Simulation summary

## tetragonal WGe (space group P4/nmm)
SCAN results
remark: doubtful: it includes the strain energy of another functional's geometry
formation energy per atom: 0.06 eV atom⁻¹

## PbTiGe2O7 (space group C2)
SevenNet-0 (machine-learned potential) results
formation energy per atom: -1.97 eV atom⁻¹

## rhombohedral ordered In0.6Al0.4P0.4Sb0.6 (space group R3m)
vdW-DF2 results
remark: doubtful: it includes the strain energy of another functional's geometry
formation energy per atom: -0.19 eV atom⁻¹

## hexagonal TiWIr6 (space group P-6m2)
TPSS results
remark: doubtful: it includes the strain energy of another functional's geometry
formation energy per atom: -0.56 eV atom⁻¹

## Be3Zn2CdSe3Te3 (space group Cm)
r2SCAN results
formation energy per atom: -0.54 eV atom⁻¹

## tetragonal LaFe4Al8 (space group I4/mmm), spins ferromagnetic
r2SCAN results
formation energy per atom: -0.35 eV atom⁻¹

## hexagonal ZrMoN2 (space group P-6)
rev-vdW-DF2 results
formation energy per atom: -1.21 eV atom⁻¹

## MgFeCl6 (space group R-3)
PBEsol results
remark: doubtful
formation energy per atom: -1.03 eV atom⁻¹

## hexagonal tantalum digermanide (space group P6222)
PET-OMat-S (machine-learned potential) results
formation energy per atom: -0.23 eV atom⁻¹

## trigonal ordered Ga0.5Al0.5BP2 (space group P3m1)
PBEsol results
formation energy per atom: -0.19 eV atom⁻¹

## trigonal Co2AgCuAl6 (space group P3m1)
PBEsol results
formation energy per atom: -0.30 eV atom⁻¹

## Fe8Co4PbGe3 (space group P-43m)
AM05 results
remark: doubtful: it includes the strain energy of another functional's geometry
formation energy per atom: -0.04 eV atom⁻¹

## hexagonal Ag5Al4 (space group P63/mcm)
PET-MAD-S 1.6 (machine-learned potential) results
formation energy per atom: 0.05 eV atom⁻¹

## Mo2WSe6 (space group C2/m)
r2SCAN+rVV10 results
formation energy per atom: -0.48 eV atom⁻¹

## tetragonal ZrTl2Ga (space group I4/mmm)
SCAN results
remark: doubtful: it includes the strain energy of another functional's geometry
formation energy per atom: -0.11 eV atom⁻¹

## rhombohedral BaSr2Sc4O9 (space group R-3m)
WC results
remark: doubtful: it includes the strain energy of another functional's geometry
formation energy per atom: -3.55 eV atom⁻¹